{"formula": "NH on hydroxylated anatase TiO2(001) with 4.7 terminal OH per nm²", "case": "intact molecule, surface coverage 0.78 nm^-2", "xc": "RPBE-D3//r2SCAN+rVV10", "remark": "not checked against measurements; the real surface's reconstruction is left out; at best metastable, as a reacted form is lower in r2SCAN+rVV10", "E_ad (negative values indicate attraction to the surface) [eV]": -1.65}
{"formula": "amorphous form of InGaZnO4", "case": "O atom (bonded to 1 In, 1 Ga and 2 Zn; to 1 Ga and 2 Zn without the defect; 3.61 Å from the defect) at interstitial H (charge -1; as a hydroxyl; nearest metals Ga at 2.3 Å, Ga at 2.5 Å, Zn at 2.8 Å, In at 2.9 Å and In at 3.0 Å)", "xc": "LAK on r2SCAN geometries", "remark": "such values missed their lab check; a learned potential made the glass; it may ionize in a larger cell; metals trap two of the electrons, and in HSE06 such forms are almost never as stable as charge +1; includes a lasting rearrangement of the glass; the sign means little, as η is near 1", "oxygen-17 quadrupolar coupling C_Q [MHz]": -1.78}
{"formula": "TaBr5_ads → TaBr4_ads + Br_ads on aluminum-terminated Al3Ta(110)", "xc": "harmonic transition-state theory on r2SCAN+rVV10//rev-vdW-DF2", "remark": "the same calculation in rev-vdW-DF2 missed its lab check on barriers; the program warned about an electronic state", "log10 of the rate constant of the forward reaction in s⁻¹ at 200 °C": 9.8, "log10 of the rate constant of the forward reaction in s⁻¹ at 300 °C": 10.3, "log10 of the rate constant of the forward reaction in s⁻¹ at 400 °C": 10.6, "common logarithm of the rate constant of the back reaction in s⁻¹ per site, at 300 °C and unit coverages": 1.0, "log10 of the probability of reaction per surface impingement from the gas at 300 °C": 0.0}
{"formula": "Cl substituting for Co at the coincidence interface of Si-terminated CoSi2(111) with Ti(0001)", "case": "one solute atom per 0.86 nm², matched at 7:12 surface cells, rotated by 10.9°, Ti strained by -2.2% and -2.2%", "xc": "RPBE", "remark": "the same calculation in r2SCAN missed its lab check; an idealized interface, with no sites tried inside the Ti; the partner has distorted; the fracture surfaces are metastable; a lower, rearranged form isn't counted; the interface was relaxed in a higher electronic state; the conductor would break within itself first", "Rice-Wang strengthening energy per solute atom (positive = strengthening, negative = embrittling), solute remaining on the Ti surface [eV]": -4.64}
{"formula": "near-interfacial N-on-O defect (H added) in Al2O3 (amorphous) on In2O3(001) (bixbyite)", "case": "in bixbyite In2O3, 2.5 Å from interface 1", "xc": "HSE06", "remark": "one site in one model; the passivant doesn't stay bonded at the defect; not checked against measurements", "energy gain on capture of a free H atom (positive if bound) without change of the charge state +3 [eV]": 2.94, "energy gain on capture of a free H atom (positive if bound) without change of the charge state +2 [eV]": 2.99, "binding energy E_B of H (free-atom reference, ε_F = E_VBM of cubic bixbyite In2O3, positive for exothermic binding) [eV]": 4.28}
{"formula": "bare C54-phase TiSi2(001)", "case": "tricarbonyl(1,3-cyclohexadiene)ruthenium adsorbed, simulation cell cross-section 1.57 nm²", "xc": "RPBE//r2SCAN+rVV10", "remark": "not checked against measurements; includes a rearrangement of the surface; the adsorbed molecule has a nearly broken bond; the slab has a lower form", "molecular adsorption energy (negative if bound) [eV]": -0.75}
{"formula": "wurtzite gallium mononitride", "case": "rhodium interstitial, spin magnetic moments of 1 and 0 μB in charge states 0 and -1, respectively, metastable in charge state 0", "xc": "HISS", "remark": "such barriers missed their lab check, and real ones can be far lower", "classical electron-capture energy barrier from the crossing of the configuration-coordinate curves, initial charge 0 [eV]": 0.01, "Marcus barrier for conduction-band electron capture by the 0 charge state [eV]": 0.02, "Marcus-theory energy barrier to hole capture, initial charge -1 [eV]": 1.69}
{"formula": "beta-Ga2O3", "sg": "C2/m", "case": "C on O's site next to a vacancy of O, charge +2, on the O site with 4 Ga at 1.87 to 2.08 Å and the O site with 3 Ga at 1.84 to 1.94 Å", "xc": "r2SCAN", "Ga Bader charge (one atom, 1.7 Å from the defect center) [e]": 1.73, "O Bader charge (one atom, 1.8 Å from the defect center) [e]": -1.17, "Ga Bader charge (one atom, 2.4 Å from the defect center) [e]": 1.72, "O Bader charge (one atom, 2.5 Å from the defect center) [e]": -1.29, "Ga Bader charge (one atom, 2.7 Å from the defect center) [e]": 1.87, "O Bader charge (one atom, 2.7 Å from the defect center) [e]": -1.30}
{"formula": "gaseous HONO", "case": "name: nitrous acid", "xc": "ωB97X-D3(BJ)", "zero-point energy correction [eV]": 0.566}
{"formula": "BOC(CH3)(CHC(CH3)(O)) on Ir(111)", "xc": "RPBE//rev-vdW-DF2", "remark": "the same calculation in rev-vdW-DF2 missed its lab check; some starts fell apart, so it may be short-lived", "reaction energy of formation from gaseous BH3, H2O, CH4 and H2 [eV]": 4.49}
{"formula": "CH/CoSi2(111) adlayer system with Si termination", "case": "cell cross-section 1.12 nm^2", "xc": "rev-vdW-DF2", "remark": "not checked against measurements; the surface itself rearranges", "ΔE_f per adsorbate at 8.1 nm^-2 vs. CH4(g) and H2(g), mean [eV]": 1.55, "ΔE_f per adsorbate at 9.9 nm^-2 vs. CH4(g) and H2(g), mean [eV]": 1.57, "ΔE_f per adsorbate at 10.8 nm^-2 vs. CH4(g) and H2(g), mean [eV]": 1.59}
{"formula": "amorphous hydrogenated silicon carbonitride (a-SiCN:H) containing 21 at.% hydrogen (Si46N32C26H28 model)", "case": "reaction Si-C + NH3 → Si-NH2 + H-C of one molecule with one Si-C bond, lowest located in a site search for this bond type", "xc": "rev-vdW-DF2 on r2SCAN+rVV10 geometries", "remark": "barely checked against measurements; the glass is a bond-switching model; this glass's gap and easiest reactions may be those of defects; probably about 0.2 eV too low, to judge by coupled cluster on molecules", "relative TS energy ΔE_TS (w.r.t. the gas-phase reactant and guest-free glass) [eV]": 0.42}
{"formula": "scandium and niobium co-doped HfO2, antipolar orthorhombic phase (Pbca), at 12.5% and 12.5% of cation sites, respectively", "case": "0 GPa, Hf24Sc4Nb4O64 quasirandom supercell, single configuration", "xc": "r2SCAN+rVV10", "Bader charge of Sc (average) [e]": 2.13, "Bader charge of Hf (average) [e]": 2.73, "Bader charge of Nb (average) [e]": 2.88, "Bader charge of O (average) [e]": -1.34}
{"formula": "gas-phase dissociative electron attachment e⁻ + HfCl2(NEt2) → HfCl2⁻ + NEt2", "xc": "r2SCAN-D4//ωB97X-D3(BJ)", "remark": "not checked against measurements", "thermochemical threshold E_th(0 K) [eV]": 2.88}
{"formula": "gas-phase dissociative electron attachment e⁻ + BEt3 → BEt2 + C2H5⁻", "xc": "ωB97M-V//ωB97X-D3(BJ)", "remark": "not checked against measurements", "thermochemical threshold E_th(0 K) [eV]": 4.56}
{"formula": "rhombohedral nickel subselenide", "sg": "R32", "case": "crystal structure from r2SCAN", "xc": "HSE06", "(ρ₀λ)_a, constant mean free path [×10⁻¹⁶ Ω m²]": 15.6, "resistivity–mean free path product for transport along c, constant-λ approximation [×10⁻¹⁶ Ω m²]": 17.2, "ρ×λ figure of merit (constant mean free path, from the isotropic average of the conductivity tensor) [×10⁻¹⁶ Ω m²]": 16.1}
{"formula": "Si-terminated (210) surface of TiSi (indexed with b < c < a) with a layer of adsorbed Cl atoms", "case": "cell cross-section 0.97 nm^2", "xc": "rev-vdW-DF2", "work function Φ at 1.0 nm⁻² [eV]": 5.08, "mean Bader partial charge summed over each adsorbate, at 1.0 adsorbates per square nanometer [e]": -0.58, "work function Φ at 2.1 nm⁻² [eV]": 5.43, "mean Bader partial charge summed over each adsorbate, at 2.1 adsorbates per square nanometer [e]": -0.56, "work function Φ at 3.1 nm⁻² [eV]": 5.74, "mean Bader partial charge summed over each adsorbate, at 3.1 adsorbates per square nanometer [e]": -0.55}
{"formula": "bare Ru(0001)", "case": "Si atom (bonded to F and 3 C) of intact adsorbed SiMe3F, coverage 0.99 per nm²", "xc": "RPBE ΔSCF on r2SCAN+rVV10 geometries", "remark": "its lab check passed, but had no case like this; at best metastable, as a reacted form is lower; the hole is probably overscreened in this small cell", "Si 2p3/2 core-level binding energy (CLBE, Fermi-level reference, aligned to one measured peak) [eV]": 101.48}
{"formula": "bare Pnma-NiSi(010) (b < a, c)", "case": "HfCl4 adsorbed on a full inhibitor layer of aniline (bound by aniline → C6H6N* + H*; 2.7 per nm²), less one molecule per cell,, simulation cell cross-section 1.13 nm²", "xc": "rev-vdW-DF2//r2SCAN+rVV10", "remark": "not checked against measurements; the slab has a lower form", "molecular adsorption energy (negative if bound) [eV]": -1.17}
{"formula": "H-terminated Si(100)-(2×1), one H per dimer atom", "case": "etch step (*Ge)2(*GeH)SiF + HF(g) + H2O(g) → (*Ge)2SiF2 + *GeH2 + H2O(g) (HF breaking the Si-Ge dimer bond, with H2O as the proton's relay; Ge in place of three of the site's Si neighbours), 1.18 nm^2 surface supercell", "xc": "r2SCAN+rVV10", "remark": "the saddle covers only a later part of the step", "ΔE_ZPE for the barrier measured from the adsorbed state [eV]": -0.04, "zero-point correction to the apparent activation barrier, measured from the separated reactants [eV]": 0.13}
{"formula": "an O vacancy near the interface of amorphous SiO2 on amorphous InGaZnO4 (model 2)", "case": "2.1 Å into the amorphous InGaZnO4 from interface 2, total charge 0, reaction: the O vacancy + H2 → 2 H on its cations", "xc": "r2SCAN + harmonic transition-state theory", "remark": "one path at one site in one model; the H2 is bound to the site; only H's modes are counted, with one too many at the saddle; no tunnelling; not checked against measurements", "k_H/k_D for the reverse reaction at 125 °C": 1.2, "k_H/k_D for the reverse reaction at 400 °C": 1.0}
{"formula": "the gas-phase dissociative ionization e⁻ + W(iPr)Cl5 → W(iPr)Cl4 + Cl⁺ + 2 e⁻", "xc": "PBE0-D3(BJ)//ωB97X-D3(BJ)", "remark": "not checked against measurements", "thermochemical threshold E_th(0 K) [eV]": 14.93}
{"formula": "fragmentation of adsorbed CHOH into CH and OH adspecies on Si-terminated NbSi2(10-12)", "xc": "RPBE//rev-vdW-DF2", "remark": "not checked against measurements; the surface itself rearranges", "reaction energy for separately adsorbed reactants and products [eV]": -1.94}
{"formula": "RhCl(PF3)2* → RhCl(PF3)* + PF3* on CH3-precovered Rh(111) (6.4 CH3/nm²)", "case": "cell cross-section 1.57 nm^2", "xc": "optB88-vdW//rev-vdW-DF2", "remark": "the same calculation in rev-vdW-DF2 missed its lab check on clean surfaces' barriers; the barrier may be too high, as the path starts above the reactants' lowest state", "activation barrier relative to the adsorbed reactant [eV]": 0.90, "E_TS relative to the gas-phase reactant [eV]": -2.23, "change in apparent activation energy relative to the clean surface, both measured from the gas phase [eV]": 1.04}